DFT results

| compound | case | theory | calculated energy band gap [eV] |
|---|---|---|---|
| RhPt₂Bi₄ | (001) thin film, slab thickness of about 12 Å, indexed in the ordered cell, Bi atoms nearest the surface replaced with As | HISS+SOC | 0.00 |